Calculated properties

delta′-Ti2N [I41/amd], -3% biaxial strain in the (100) plane; PBEsol; wavenumber of the lowest-lying optical phonon at the Brillouin zone centre (negative if imaginary): 227.3 cm^-1
In<sub>2</sub>Bi<sub>2</sub>Se<sub>5</sub> [P-3m1], biaxially strained by -4.5% in the (0001) plane, cell otherwise fixed; r2SCAN+D3(BJ); wavenumber of the lowest-lying optical phonon at the Brillouin zone centre (negative if imaginary): 33.68 cm^-1
RbKAlF5 [Pmmm], +1.5% shear strain between [010] and [100]; PBEsol; wavenumber of the lowest-lying optical phonon at the Brillouin zone centre (negative if imaginary): 70.75 cm^-1; average high-frequency dielectric constant: 1.911; direction-averaged n(0): 1.383
HfTi<sub>3</sub>C<sub>4</sub> [Pm-3m]; PET-OMat-S (machine-learned potential); wavenumber of the lowest-lying optical phonon at the Brillouin zone centre (negative if imaginary): 203.8 cm^-1
CaAg<sub>2</sub>Ge<sub>2</sub> [I4/mmm], +2% strain along [110], no Poisson relaxation; HSE06; wavenumber of the lowest-lying optical phonon at the Brillouin zone centre (negative if imaginary): 58.99 cm^-1
monoclinic Cu<sub>2</sub>SiS<sub>3</sub>, +5.4% [010]/[100] shear strain; MACE-MPA-0 (machine-learned potential); wavenumber of the lowest-lying optical phonon at the Brillouin zone centre (negative if imaginary): 57.97 cm^-1
cesium zinc bismuth arsenide CsZn₄BiAs₂ [P4/mmm]; HSE06; wavenumber of the lowest-lying optical phonon at the Brillouin zone centre (negative if imaginary): -41.65 cm^-1
SiGe<sub>3</sub> [R3m]; PBEsol; wavenumber of the lowest-lying optical phonon at the Brillouin zone centre (negative if imaginary): 53.65 cm^-1